Calculated properties

## Hf0.5Zr0.5O2, tetragonal, S.G. P42/nmc, cation sites 6.25% In and 6.25% Ta, 0 GPa, Hf14Zr14In2Ta2O64 quasirandom supercell, single configuration
r²SCAN+rVV10 results
remark: not checked against measurements
Hill bulk modulus: 199 GPa
Hill shear modulus: 55 GPa

## NH3 adsorbed on Mo(110)
RPBE//rev-vdW-DF2 results
remark: the same calculation in rev-vdW-DF2 missed its lab check
adsorption energy (negative if bound): -0.67 eV

## isolated slab with 8 metal-atom layers built from bulk P21/c ZrO2 in the (001) orientation, H2O uptake: 2 per 27 Å² per face
PBEsol on r²SCAN+rVV10 geometries results
remark: the same calculation in r2SCAN+rVV10 missed its lab check
surface energy (mean of both faces, relative to the crystal and free H2O at 0 K): -0.14 J/m2
energy change from the bare film (per H2O taken up, negative if favorable): -1.415 eV

## bixbyite In2O3 [#206], vacant O site, charge +1, spin 1/2, about C1 symmetry, nucleus: In with 6 O at 2.13 to 2.22 Å, 6.74 Å from the atom with the most spin
DD-PBE0 on HSE06 geometries results
remark: probably depends on the cell's size; the isotropic part lacks core polarization
isotropic ¹¹⁵In hyperfine coupling a: 168 MHz
axial ¹¹⁵In hyperfine coupling b (A∥ = a + 2b): 1.84 MHz

## a shorted capacitor of tetragonal (P4mm) PbTiO3 (001) between Pt(001) electrodes, 17 cation planes thick, ending in PbO, at -3% biaxial strain, fcc Pt strained to fit the film, abrupt single-domain model
PBEsol with a finer k-mesh on r²SCAN+rVV10 geometries results
remark: the same calculation in HSE06 missed its lab check; a band edge may be pinned at the Fermi level
electron barrier (interface that the polarization points away from): 1.49 eV
electron barrier (interface that the polarization points toward): 0.74 eV
hole barrier (interface that the polarization points away from): 0.24 eV
hole barrier (interface that the polarization points toward): 1.00 eV

## the reaction cyclo[CH2CH2CH2CHCH]* → cyclo[CH2CH2CHCHCH]* + H* on Al-terminated Al3Ta(110)
optB88-vdW//rev-vdW-DF2 results
remark: not checked against measurements
reaction energy (each species adsorbed separately): 0.22 eV

## the aqueous cleavage of the Si-N bond of Si(CH3)2(NH2)-NHSiH3 (a cluster model of SiCN) by HF2⁻, 3 further explicit waters, etchant at 1 mol/L, associative path
r²SCAN-D4/SMD//B3LYP-D4 results
remark: this method missed its lab check; in ωB97M-V/SMD it lies below a neighboring minimum, so is no barrier from that side
Gibbs energy of the second transition state relative to the separated reactants (2 H transfers, 25 °C): 46.3 kJ/mol
Gibbs energy of the third transition state relative to the separated reactants (Si-N breaks and H transfer, 25 °C): 45.1 kJ/mol

## the gas-phase dissociative electron attachment e⁻ + TiMeCl3 → TiMeCl2⁻ + Cl
r²SCAN-D4//ωB97X-D3(BJ) results
remark: not checked against measurements
thermochemical threshold energy at 0 K: 3.10 eV